Calculated properties

We ran harmonic transition-state theory on r²SCAN+rVV10//rev-vdW-DF2 on the reaction Ru(PhEt)* → Ru* + PhEt* on Ru(0001) (PhEt: ethylbenzene) (remark: the same calculation in rev-vdW-DF2 missed its lab check on barriers; DFT didn't follow the whole path) and found that its log10(k$_f$/s⁻¹) at 200 °C is 4.0, its log10(k$_f$/s⁻¹) at 300 °C is 5.3, its log10(k$_f$/s⁻¹) at 400 °C is 6.3 and its log10 of the reverse rate constant in s⁻¹ at 300 °C, per site at unit coverages is 1.2.